Calculated properties

According to HSE06, N migration by the vacancy mechanism in SiC [P63mc] (4H, on C's site, paired with a vacancy of C, charge -1) has a migration barrier in the (0 0 1) plane of 3.84 eV and an energy of the highest-lying transition state in which the impurity atom moves of 3.45 eV.
At the r2SCAN level, O diffusing interstitially in tetragonal InGaAs₂ [No. 115] (ordered zinc-blende, neutral) shows a migration barrier in the (0 0 1) plane of 1.51 eV and a 3D migration energy E_m (upper bound) of 2.14 eV.
According to r2SCAN, vacancy-mediated vanadium diffusion on the Ti sublattice in hexagonal Ti [No. 194] (hcp) (remark: The search reached its limit of time before it had tried every likely hop, so a lower path is likelier than usual) has a migration barrier in all three dimensions of 0.50 eV, an energy of the highest-lying transition state in which the impurity atom moves of 0.50 eV, an Arrhenius activation energy for diffusion of 2.75 eV, a monovacancy formation energy of 2.34 eV and a binding energy of the solute-vacancy pair (positive when bound) of 0.09 eV. Measurements on Ti (β, Im-3m) find an activation energy of diffusion of 135 kJ/mol, or 1.4 eV (for V).
At the RPA+ on HSE06's orbitals level, Ar diffusing interstitially in Si₃N₄ (β-phase, neutral) (remark: this method missed its lab check) shows a migration energy E_m parallel to [0 0 1] of 0.05 eV.
According to RPA+ on r2SCAN's orbitals, Vac(Ga)-mediated Si(Ga) diffusion in Ga₂O₃ (β-phase, -2 charge state) (remark: r2SCAN's barrier changed by +0.40 eV from the smaller supercell to the larger, so it may not be converged in the cell's size; this method missed its lab check) has a migration barrier in the (1 0 0) plane of 3.16 eV.
According to HSE06, Vac(Ca)-mediated Sc(Ca) diffusion in cubic CaF₂ [No. 225] (fluorite-type, -1 charge state) has a migration barrier in all three dimensions of 2.12 eV and an energy of the highest-lying transition state in which the impurity atom moves of 2.12 eV.
At the HSE06 level, B diffusing interstitially in AlN (+3 charge state) shows a migration barrier in the (0 0 1) plane of 1.13 eV.
At the r2SCAN level, Vac(O)-mediated N(O) diffusion in hexagonal BeO [No. 186] (wurtzite, +1 charge state) shows a migration barrier in the (0 0 1) plane of 2.52 eV, an energy of the highest-lying transition state in which the impurity atom moves of 1.99 eV and a 3D migration energy E_m (upper bound) of 2.81 eV.
According to CCSD(T) embedded in RPA+, Cu migration by the interstitial mechanism in Si2N2O (orthorhombic, charge +1) (remark: this method missed its lab check) has a migration energy E_m parallel to [0 0 1] of 0.33 eV.
According to r2SCAN, Zn diffusing interstitially in GaAs (neutral) has a migration barrier in all three dimensions of 1.27 eV.
At the HSE06 on a learned potential's paths level, O vacancy hopping in bixbyite Dy₂O₃ (ion charge: -2, path: the easiest) shows a diffusion barrier of 1.00 eV.
According to r2SCAN, Al diffusing interstitially in ZnSe (+3 charge state) (remark: In r2SCAN a form with the displaced host atom further from the guest, or the host further rearranged, lies up to 0.2 eV below the lowest compact form) has a migration barrier in all three dimensions of 1.51 eV.
At the HSE06 level, Cu diffusing interstitially in tetragonal TiO₂ [No. 141] (anatase, +2 charge state, unpaired electrons: 1) shows a migration barrier in all three dimensions of 0.96 eV.
According to r2SCAN, Pt migration by the interstitial mechanism in GaP [F-43m] (zinc-blende, charge 0) has a migration barrier in all three dimensions of 0.79 eV.
At the RPA+ on r2SCAN's orbitals level, Ag diffusing interstitially in HfO₂ (polar orthorhombic, neutral, unpaired electrons: 1) (remark: The program warned of lost_moment; this method missed its lab check) shows a migration energy E_m parallel to [0 0 1] of 1.29 eV.
At the HSE06 on a learned potential's paths level, Cu diffusing interstitially in orthorhombic BaYCuTe₃ [No. 63] (ion charge: 1, path: the easiest) shows a diffusion barrier of 0.72 eV.
According to HSE06 on a learned potential's paths, Zn diffusing interstitially in cubic Zn₄TeSe₃ [No. 215] (ion charge: 2, path: the easiest) has a diffusion barrier of 0.37 eV.
According to CCSD(T) embedded in RPA+, Zn diffusing interstitially in YF₃ (orthorhombic, +2 charge state) (remark: this method missed its lab check) has a migration energy E_m parallel to [0 1 0] of 1.52 eV.
At the RPA+ on r2SCAN's orbitals level, Ag diffusing interstitially in WSe₂ (bulk 2H, +1 charge state) (remark: this method missed its lab check) shows a migration barrier in the (0 0 1) plane of 0.57 eV.
According to HSE06, C diffusing interstitially in ZrSiO₄ (zircon-type, +4 charge state) (remark: this method missed its lab check) has a migration energy E_m parallel to [0 0 1] of 2.08 eV.
According to HSE06, O diffusing interstitially in MoS₂ (bulk 2H, neutral) (remark: this method missed its lab check) has a migration barrier in the (0 0 1) plane of 1.86 eV.
At the r2SCAN level, Ca diffusing interstitially in rhombohedral YOF [No. 166] (rhombohedral, +2 charge state) (remark: In r2SCAN the search met a form with two or more host atoms on other elements' sites, 2.2 eV under the path's top) shows a migration barrier in all three dimensions of 3.85 eV.
According to r2SCAN, H diffusing interstitially in cubic BN [No. 216] (zinc-blende, -1 charge state) has a migration barrier in all three dimensions of 1.38 eV.
At the HSE06 level, Au migration by the interstitial mechanism in Si (diamond-cubic, charge +1) shows a migration energy for three-dimensional diffusion of 0.11 eV.